First-principles data

| Crystal | System | Functional | Computed energy band gap [eV] |
|---|---|---|---|
| WSeTe | atomically thin sheet, two monolayers stacked with a 180° twist, selenium over hollow sites | r²SCAN | 0.88 |